Calculated properties

Within rev-vdW-DF2, the reaction Ti(Cp)* → Ti* + (Cp)* on Si-terminated TiSi(210) (axes b < c < a) (remark: DFT didn't follow the whole path) is found to have a dTS(Ti-C), breaking bond of 2.40 Å, an imaginary frequency of the transition state (magnitude, rigid slab) of 74 cm-1, a transition-state net Bader charge of the adsorbate of 0.27 e and a ΔE_ZPE‡ for the forward reaction of -0.04 eV.